formula & space group & system & functional & remark & result \\
\hline
bare (111)-oriented silver surface & - & ordered monolayer of the carboxylic acid C12H25NO2 (R-COOH → RCOO* + ½ H2, R = 11-aminoundecyl), 3.97 molecules per nm², 2 per cell & r2SCAN+rVV10 on rev-vdW-DF2 geometries & not checked against measurements & SAM formation energy per molecule vs the unfunctionalized surface and gas-phase precursor (negative if exothermic) -1.49 eV; substrate workfunction (WF) before SAM deposition 4.53 eV \\
vacancy-mediated diffusion of substitutional Ag paired with a vacancy on the Al sublattice along the Σ3 (111)[1$\bar{1}$0] symmetric tilt boundary of CsCl-type IrAl & - & - & DFT (r2SCAN) & not checked against measurements & defect formation energy at the boundary minus that of the same defect in bulk IrAl 1.11 eV \\
ZnO(10$\bar{1}$0) (wurtzite), hydroxylated, with 3.0 terminal OH/nm², 3.0 bridging OH/nm² and 3.0 H$_{2}$O/nm² & - & C atom (in C4H10AlO; bonded to 3 H and C; one of 2 alike) of the adsorbed product of the step O-H* + AlMe2(OiPr) → O-AlMe(OiPr)* + CH4, coverage 0.75 per nm² & HSE06 ΔSCF on r2SCAN+rVV10 geometries & its lab check passed, but had no case like this; the product may have lower forms & C 1s BE (vs. E$_{vac}$ of the adsorbate-free surface, one-point calibration to experiment) 289.41 eV \\
Al$_{2}$Cu & I4/mcm, No. 140 & freestanding 1.12-nm-thick (101)-oriented thin film, 18 atomic layers, both faces Al-terminated and cut 0.34 Å above the next Cu layer, with 4.3 F atoms/nm² adsorbed in an ordered layer on the top face, 300 K, current along [1-1-1], by projection on atomic spheres & DFT (r2SCAN) & - & ballistic conductance projected onto layer 18 from the top (Al), normalised to the total 3.5 % \\
Cu$_{2}$Lu & Imma, No. 74 & - & r2SCAN + spin-orbit coupling & not checked against measurements & (ħω_p,a)² 37.1 eV²; bb component of the squared intraband plasma frequency, (ħω_p,bb)² 19.4 eV²; square of the intraband plasma energy along the c axis 16.6 eV² \\
amorphous InGaO_x (In/Ga = 1/5) & - & O atom (bonded to 2 In and 1 Ga; 2.74 Å from the defect) at interstitial H (charge -1; as a hydroxyl; nearest metals Ga at 2.4 Å, Ga at 2.5 Å, In at 2.6 Å, Ga at 3.0 Å and Ga at 3.1 Å) & DFT (r2SCAN) & such values missed their lab check; a learned potential made the glass; metals trap two of the electrons, and in HSE06 such forms are almost never as stable as charge +1 & ¹⁷O C_Q 3.43 MHz; EFG asymmetry parameter η 0.74 \\
dissociation of adsorbed Si$_{2}$H$_{6}$ into adsorbed SiH$_{3}$SiH$_{2}$ and H on F-precovered Mo(321) (10.8 F atoms per nm²) & - & 1.11 nm² cell & harmonic transition-state theory on RPBE//rev-vdW-DF2 & the saddle is mainly another motion than the bond's breaking & decadic logarithm of the reactive sticking coefficient at 300 °C in the absence of blocking by the layer -8.8 \\
gaseous SiCl(OH) & - & name: chloro(hydroxo)silicon & binary-encounter-Bethe (BEB) theory on G0W0 levels//ωB97X-D3(BJ) & not checked against measurements & total electron impact ionisation cross-section at 100 eV 8.20 Å²; total electron impact ionisation cross-section at 200 eV 6.41 Å²; total electron impact ionisation cross-section at 500 eV 3.72 Å²; total electron impact ionisation cross-section at 1000 eV 2.24 Å² \\
AlInP$_{2}$ & P$\bar{4}$m2, No. 115 & $\mathrm{Cr_{Al}}$ & hybrid DFT (HSE06) & less sure for a partly filled d or f shell; this method missed its lab check & transition level ε(+/0) measured from the VBM 0.15 eV; transition level ε(+/0) measured down from the CBM 2.11 eV; transition level ε(0/-) measured from the VBM 0.88 eV; transition level ε(0/-) measured down from the CBM 1.39 eV \\
pristine InP (110) facet & - & intact adsorbed HCOOH, coverage 0.68 per nm² & r2SCAN on r2SCAN+rVV10 geometries & - & adsorbate-induced VL shift vs. the surface before adsorption -0.31 eV \\
amorphous HfO$_{2}$ surface at a coverage of 6.7 OH per nm² & - & C atom (in CH3Cl2Si; bonded to 3 H and Si) of reacted SiMeCl3 (split into CH3Cl2Si (on O) and Cl (on Hf)), coverage 0.84 per nm² & r2SCAN ΔSCF on r2SCAN+rVV10 geometries & its lab check passed, but had no case like this; one small patch, and a learned potential made the glass; other products may be lower & C 1s BE (vs. E$_{vac}$ of the adsorbate-free surface, one-point calibration to experiment) 289.02 eV \\
diamond cubic Si & - & $\mathrm{S_{Si}}$-$\mathrm{Au_{Si}}$ pair, in its lowest form at each charge & DFT (r2SCAN) & the spin is unsure & charge-state +1 relaxation volume, Fermi level pinned to the valence band edge 3.3 Å3; V$_{rel}$ (q = +1, E$_{F}$ = CBM) 0.5 Å3; biaxial strain coefficient of the formation energy ((001) plane, tensile strain positive) in charge state +1, Fermi energy at the valence-band maximum -26 meV/%; rate of change of the formation energy with uniaxial-stress tensile strain along [110], q = +1, Fermi energy at the valence band edge, lowest value over orientations -41 meV/%; maximum strain derivative of the defect formation energy over orientations, uniaxial tension along [110], charge state +1, Fermi level at the VBM 17 meV/% \\
short-circuited W(110)/wurtzite AlN(0001)/W(110) capacitor & - & 8 cation planes thick, bcc W strained to fit the film, abrupt single-domain model, polarized from bottom to top, with one N vacancy in the layer of cation plane 5 from the bottom, one per 42 Å², neutral cell, planes counted from the interface that the polarization points away from & r2SCAN+rVV10 & not checked against measurements & N(E$_{F}$) in cation plane 7 0.0040 per eV per cation; N(E$_{F}$) in cation plane 8 0.019 per eV per cation \\
zinc-blende GaAs & - & $\mathrm{V_{As}}$-$\mathrm{Mg_{Ga}}$ pair, charge +1, spin 1/2, about C3v symmetry, nucleus: Mg with 3 As at 2.55 to 2.56 Å, part of the defect, 4.09 Å from the atom with the most spin & hybrid DFT (HSE06) & this charge is never the stable one; not fully relaxed; the isotropic part lacks core polarization & principal value of A(²⁵Mg) with the lowest magnitude -3.80 MHz; principal value of A(²⁵Mg) with the second-largest magnitude -3.80 MHz; ²⁵Mg HFC principal component A$_{ii}$ (largest in magnitude) -7.52 MHz \\
2×1-reconstructed clean Si(001) surface at −3.0% biaxial in-plane strain & - & neutral Sb atom on Si's site, 2.22 nm² cell & r2SCAN+rVV10 & this method missed its lab check; may include the trapping of the dopant's carrier & segregation energy to the 6th atomic layer from the 9th (negative = energetically favored) -0.12 eV \\
amorphous InGaO_x (In/Ga = 3/1) & - & O atom (neighbours Ga at 1.97 Å (which has 5 O), In at 2.24 Å (4 O), In at 2.24 Å (6 O), In at 2.28 Å (5 O); 2.61 Å from the defect) at an O vacancy (charge 0; the missing O was bonded to 3 In and 1 Ga; nearest metals In at 1.7 Å, In at 2.0 Å, Ga at 2.4 Å, In at 2.7 Å and In at 3.6 Å) & DFT (r2SCAN) & such values missed their lab check; a learned potential made the glass & ¹⁷O C_Q -1.32 MHz; EFG asymmetry parameter η 0.88 \\